Computed values

rev-vdW-DF2 gives solid Fe(tBu-dad)2 (molecular solid, space group: Pnma, formula units per primitive cell: 4) a mean Fe-N bond length of 1.877 Å, a shortest intermolecular H-H contact of 2.22 Å, a shortest intermolecular C-H contact of 2.83 Å and a shortest intermolecular C-C contact of 3.73 Å.